Calculated properties

HSE06 gives interstitial oxygen near the 4H-SiC(11$\bar{2}$0)/SiO$_{2}$ interface (1.7 Å into the 4H-SiC from interface 2, bonded to 3 Si at charge +2, bonded to 1 C + 1 Si at charge -2) (remark: one site in one model; includes a wider rearrangement of the stack; the defect moves or rebonds away from this site; not converged with the cell's size; this method missed its lab check) a transition level above valence band of 4H-SiC (+2/0) of 0.83 eV, a transition level below conduction band of 4H-SiC (+2/0) of 2.30 eV, a transition level above valence band of amorphous SiO2 (+2/0) of 2.94 eV and a transition level below conduction band of amorphous SiO2 (+2/0) of 4.53 eV.